{"formula": "Ta0.722Mo0.278Si2", "sg": "P6222", "case": "random alloy", "xc": "r²SCAN", "remark": "Its Ta was calculated without spin, though such an ion may have a moment. In our three tests the state with spin was the lower, so these values may be a wrong state's", "⟨dNN(Ta–Si)⟩ [Å]": 2.68, "⟨dNN(Mo–Si)⟩ [Å]": 2.66}
{"formula": "LaV3O9", "sg": "P2_1/m", "case": "La self-interstitial (La_i)", "xc": "r²SCAN with HSE06 band edges", "remark": "further charges may be stable", "(3+/2+) charge transition level above the VBM [eV]": 2.68, "(3+/2+) charge transition level below the CBM [eV]": 1.52}
{"formula": "Ni3Ga", "sg": "Pm-3m", "case": "(110) surface, ending in half a plane of NiGa over 2 Ni", "xc": "r²SCAN", "WF [eV]": 4.64}
{"formula": "Zr2NiAl3(0001)", "sg": "R-3m", "case": "Zr termination above Ni", "xc": "r²SCAN", "WF [eV]": 3.52}